Calculated properties

| compound | space group | case | method | remark | result | expt. |
|---|---|---|---|---|---|---|
| trigonal O6 Sn1 Sr1 Te1 | P312 | (11-20)-oriented surface, 5.3 Å film | HISS+SOC | doubtful: it includes the strain energy of another functional's geometry | surface formation energy 1.16 J m⁻² | - |
| rhombohedral Ba1 Cu2 Si1 | R-3m | lithium on the copper site, 1 in 16 | MACE-MPA-0 (machine-learned potential) | - | substitution energy E<sub>sub</sub> 0.08 eV | - |
| monoclinic Be1 Se1 Te3 Zn3 | Cm | - | SG4 | - | hole conductivity effective mass (directional harmonic mean) 0.294 mₑ | - |
| CaNiN | P42/mmc | Pd substituting for Ni, 12.5% Pd | DFT-r2SCAN | - | unit-cell parameter a 3.569 Å; unit-cell edge length c 6.992 Å; average bond length at the dopant site (2 nearest neighbors) 1.912 Å; volume change per atom 1.869 % | - |
| 4H-SiC | P63mc | Sn substituting for C (site 2 of 2), 1 in 36 | MS1 | - | theoretical widest band gap in the vicinity of the Fermi level 1.280 eV; theoretical energy gap between occupied and unoccupied states 1.280 eV | undoped SiC (4H, P63mc): band gap 3.28 eV (300 K) |
| hexagonal Cs1 I3 Ni1 | P6<sub>3</sub>/mmc | (10-10)-oriented surface, 13.7 Å film | DFT-PBEsol | not the ground state | conduction band minimum below the vacuum level 3.94 eV | - |
| tetragonal Al1 Co2 Cu2 | I4/mmm | (1 0 1)-oriented surface, 8.2 Å film | DFT-PBEsol | - | surface formation energy 2.22 J m⁻² | - |
| orthorhombic Ge1 Ir1 Zr1 | Pnma | - | DFT-PBEsol | - | K<sub>0</sub> 204 GPa | - |
| monoclinic C4 Ti2 V3 | C2/m | tantalum on the vanadium site (6-fold site), 1 in 9 | DFT-HSE06 | - | near-Fermi-level density of states (DOS, window half-width ≈ 0.4 eV) 0.311 states/eV per atom | - |
| orthorhombic Cd4 Hg1 Se1 Te4 | Imm2 | - | r²SCAN+SOC | doubtful: it includes the strain energy of another functional's geometry | formation energy per atom -0.51 eV per atom | - |
| tetragonal Pd3 Rh1 | I4/mmm | (1 0 0)-oriented surface, 3.9 Å film | DFT (LDA) | doubtful: it includes the strain energy of another functional's geometry | surface formation energy 2.41 J m⁻² | - |
| triclinic Bi2 F12 Zn1 | P-1 | - | DFT (LDA) | - | theoretical direct band gap 2.081 eV | - |
| rhombohedral Co2 Mo1 Si3 | R3m | - | DFT-HSE06 | - | theoretical direct band gap 1.462 eV | - |
| Ag4SnSb | P4/mmm | - | PET-OMAD-S (machine-learned potential) | - | elastic stiffness c11 76.08 GPa; elastic stiffness c12 86.55 GPa; elastic stiffness c13 73.33 GPa; elastic stiffness c33 141.1 GPa; elastic stiffness c44 24.47 GPa | - |
| orthorhombic Ca3 O8 Sn2 Sr1 | Amm2 | - | WC | - | average electron effective mass 0.36 mₑ | - |
| tetragonal As3 Ga4 In1 P2 | I-4m2 | - | DFT-PBEsol | - | formation energy per atom -0.30 eV per atom | - |
| rhombohedral C1 La3 Pb1 | R-3m | bismuth on the lead site, 1 in 7 | PET-MAD-S 1.6 (machine-learned potential) | - | substitution energy E<sub>sub</sub> -0.31 eV | - |
| orthorhombic I3 K2 Na1 | Immm | (1 0 0)-oriented surface, 4.8 Å film | DFT-r2SCAN | - | surface formation energy 0.17 J m⁻² | - |
| Zr5AlSb3 | P63/mcm | neutral Sb-on-Al antisite, 36-atom cell | DFT-r2SCAN | - | near-Fermi-level density of states (DOS, window half-width ≈ 0.4 eV) 0.442 states/eV per atom | - |
| Li2PdBr6 | P-31m | neutral Li vacancy, 27-atom cell, from the pure elements | DFT (LDA) | doubtful: it includes the strain energy of another functional's geometry | defect formation enthalpy ΔH<sub>f</sub> 4.19 eV | - |
| TiRh2Pd | P4/mmm | neutral Ti vacancy, 32-atom cell, from the pure elements | GAM | - | defect formation enthalpy ΔH<sub>f</sub> 4.31 eV | - |
| cubic Ga1 Ti3 | Pm-3n | - | vdW-DF3-opt2 | - | near-Fermi-level density of states (DOS, window half-width ≈ 0.4 eV) 1.338 states/eV per atom | - |
| monoclinic Hf1 N5 Ti5 | C2/m | - | DFT-PBEsol | - | formation energy per atom -1.80 eV per atom | - |
| rhombohedral As1 Ga8 P7 | R3 | neutral arsenic antisite on the gallium site (site 3 of 4), 32-atom cell | DFT-HSE06 | - | theoretical widest band gap in the vicinity of the Fermi level 0.797 eV; theoretical energy gap between occupied and unoccupied states 0.797 eV | - |